[unimolecular rate theory on CCSD(T)//PBE0-D3(BJ)] gaseous AlH2(CH2CHCH2), 10 Pa in 100 Pa of N2 (remark: the same calculation in ωB97M-V missed its lab check on main-group rates): log10 of the total one-step unimolecular decomposition rate in s⁻¹ (100 °C) = -4.7, log10 of the total one-step unimolecular decomposition rate in s⁻¹ (200 °C) = -1.0, log10 of the total one-step unimolecular decomposition rate in s⁻¹ (300 °C) = 1.4, log10 of the total one-step unimolecular decomposition rate in s⁻¹ (400 °C) = 3.1, temperature at which the total one-step unimolecular decomposition rate reaches 0.01 s⁻¹ = 170 °C
[r2SCAN] La3Al in Pm-3m, r2SCAN structure (remark: the lattice has imaginary phonons at 295 K in one or more functionals): ballistic conductance per area (across the (001) plane) = 0.629 ×10¹⁵ S/m², ballistic conductance per area (across the (110) plane) = 0.650 ×10¹⁵ S/m², ballistic conductance per area (across the (111) plane) = 0.663 ×10¹⁵ S/m²
[transition-state theory on r²SCAN+rVV10] Cu₂O(100) slab with 5.6 bridge-bonded OH per nm² (native Cu oxide model), reaction O-H* + MoOF4 → O-MoF4(OH)*, supercell area 1.43 nm², p_gas = 10 Pa (remark: this method missed its lab check on sticking probabilities; an electron probably moves on adsorption; with estimated vibrations): log10 of the prefactor of the reaction from the adsorbed state in s⁻¹ (250 °C) = 13.0, log10 of the rate constant of the reaction from the adsorbed state in s⁻¹ (250 °C) = 2.3
[r²SCAN+rVV10] Li adatom on a free-standing 1H-MoSe₂ monolayer containing a single top-layer Se vacancy, as-landed position, atom supplied from below (remark: this method missed its lab check): height above the sheet's mid-plane = -3.16 Å
[r2SCAN] ZnSe in F-43m, Li on Zn's site at the intrinsic stacking fault on (111), charge -1 (remark: not checked against measurements): segregation energy (on the site nearest the fault plane, negative if bound, from the side of the polar fault on which the guest's energy is lower) = 0.001 eV, segregation energy (on the lowest site near the fault, negative if bound, from the side of the polar fault on which the guest's energy is lower) = -0.005 eV
[G₀W₀@r²SCAN + r²SCAN relaxation energies] zinc-blende gallium arsenide in No. 216, gallium-site bismuth (remark: spin-orbit coupling matters here, and is left out; a charge may not be stable; not converged with the cell's size; not checked against measurements): transition level above valence band (+2/+1) = 0.36 eV
[LDA] monolayer α-In₂Se₃, at +4% biaxial strain, in a form with sixfold metals and the middle anion moved along a lattice vector, on the polar form's lattice (remark: not checked against measurements): energy relative to the polar form = 81.93 meV per 5-atom cell
[harmonic transition-state theory on RPBE//rev-vdW-DF2] CH₃NH* dissociation to CH₃N* and H* on the Mo/N termination of β-Mo₂N(001): log10 of the forward rate constant in s⁻¹ (200 °C) = 1.2, log10 of the forward rate constant in s⁻¹ (300 °C) = 3.3, log10 of the forward rate constant in s⁻¹ (400 °C) = 4.8, log10 of the backward rate constant in s⁻¹ (300 °C, per site at unit coverages) = 0.0
[scalar-relativistic r²SCAN] isolated system of one neutral palladium atom and one neutral lead atom, lowest-lying state found, taken as positive with the positive pole at Pb: dipole moment (0.4 Å apart) = 0.11 D, dipole moment (0.45 Å apart) = -4.18 D, dipole moment (0.5 Å apart) = -0.80 D, dipole moment (0.6 Å apart) = 2.49 D, dipole moment (0.7 Å apart) = 2.19 D, dipole moment (0.8 Å apart) = 1.76 D
[rev-vdW-DF2] Co/Si-terminated CoSi(100) with adsorbed Co(PF₃)₄ (remark: some starts fell apart, so it may be short-lived): net Bader charge on the adsorbate = -0.75 e, work function change on adsorption (one adsorbate per 1.56 nm²) = 0.79 eV, highest harmonic wavenumber of the adsorbate = 863 cm-1
[r²SCAN+rVV10] (110) 180° domain wall in orthorhombic Pca21 ZrO₂, a twin that exchanges a and b, by the operation (b,-a,-c): mean bond length of Zr (inside a domain) = 2.160 Å, mean bond length of Zr (at the wall) = 2.186 Å, mean bond length of Zr (at the moving wall's transition state) = 2.232 Å
[HSE06 (relaxed in HSE06)] an O vacancy holding one H in amorphous InGaZnO4 (cooled at 3 K/ps), mean over sites, Fermi level at the conduction band minimum, against ½O2 and ½H2 (remark: a learned potential made the glass; not checked against measurements): formation energy (charge +1) = 3.16 eV
[CCSD(T)//ωB97X-D3(BJ)] gas-phase dissociative electron attachment e⁻ + MoOCl(NMe2) → MoO(NMe2) + Cl⁻ (remark: not checked against measurements; some of this molecule's thresholds have a large triples correction; a ground state's spin is unsure): thermochemical threshold energy at 0 K = 0.89 eV
[harmonic transition-state theory on rev-vdW-DF2] I abstraction from adsorbed SiI₃OC(CH₃)(CHC(CH₃)(O)), giving SiI₂OC(CH₃)(CHC(CH₃)(O))* + I*, on Si-terminated CoSi₂(111) (remark: this method missed its lab check on barriers): log10 of the backward rate constant in s⁻¹ (300 °C, per site at unit coverages) = -5.0, log10 of the reaction probability per collision from the gas (300 °C) = 0.0
[r²SCAN+rVV10] N/Cu(100) with 11.8 N atoms nm⁻² adsorbed on the originally clean surface, in-plane supercell area: 1.01 nm2 (remark: the slab may be too thin; this method missed its lab check on level shifts): work function = 4.62 eV, change in work function from the unmodified surface = 0.03 eV
[r2SCAN] 4H-silicon carbide, carbon-site manganese, site 2a, first coordination shell 4 × Si, average site–Si distance 1.89 Å: unpaired electrons (charge +2) = 3, unpaired electrons (charge +1) = 2, unpaired electrons (charge 0) = 1, unpaired electrons (charge -1) = 0.0, local moment on the Mn atom (charge +2, in its PAW sphere) = 2.58 μB, local moment on the Mn atom (charge +1, in its PAW sphere) = 1.91 μB